DFT results

r2SCAN meta-GGA predicts that AlO4Ta in Cm, No. 8 (Cm atomic arrangement with 50% mixed pairs) has an energy relative to the Cmc21 order of -33.09 meV/atom.